DFT results

Calculations on NbTaCN [P3m1] with PBEsol yield an average volume per atom of 13.3 Å³ per atom.

Calculations on AlB3N2P2 [Amm2] with PBEsol yield an average volume per atom of 10.2 Å³ per atom.